Computed values

[DFT-HSE06] SrTi(BO3)2 (#148): theoretical energy gap = 4.86 eV
[DFT-HSE06] defect chalcopyrite CdAl2Se4 (I-4): smallest vertical energy difference, up to 5 eV, between the electron band and the next band near the conduction band edge in HSE06 = 0.77 eV
[DFT-r2SCAN] Sc2InS4 (#12): shear modulus μ = 25 GPa, modulus of elasticity = 65 GPa
[r2SCAN+U] CaV3O8 (#11): cell volume per atom = 12.6 A^3/atom
[DFT-r2SCAN] Sc11Nb3O24(-1 1 2) surface (#1): E_surf = 1.14 J/m²
[DFT-r2SCAN] Tm3Ru2Ge3 (#63) (remark: 4f moments left out): net magnetic moment μ = 0.00 μ_B/atom
[TASK] K2La2Ti3O10 (#139): theoretical difference between the minimum direct gap and the fundamental gap with the TASK functional = 0.13 eV
[DFT-HSE06] zinc diazide (#14): theoretical energy gap = 4.91 eV
[r2SCAN+rVV10] Bi2TeS2 (#166): net magnetic moment μ = 0.00 μ_B/atom
[strained cells' stresses (r2SCAN)] ZnIn2SnP4 (#121): longitudinal elastic constant cl (input to AMSET) = 122 GPa
[r2SCAN+U] beta-VTeO4: ρ_calc = 4.95 g cm⁻³, decomposition energy (negative if stable) = 10 meV atom⁻¹
[DFT-r2SCAN] CuMg2InS4 (#31): cell volume per atom = 22.0 A^3/atom
[DFT-r2SCAN] Zr3SiO8 (I-42m): bulk modulus = 228 GPa
[r2SCAN+rVV10] CsHoTe2 (#166), temperature: 300: lattice thermal conductivity along [001] at room temperature obtained by solving the BTE with r2SCAN force constants = 1.93 W m⁻¹ K⁻¹
[DFT-r2SCAN] spodumene (LiAlSi2O6): shear modulus μ = 85 GPa, modulus of elasticity = 215 GPa; vs lab value: shear modulus = 72 GPa (spodumene, single crystal, 298 K, isotropic aggregate value); LiAlSi2O6 (keatite type, P41212): Young's modulus = 118 GPa (ceramic)
[DFT-r2SCAN] Li7NbO6 (#1): bulk modulus = 99 GPa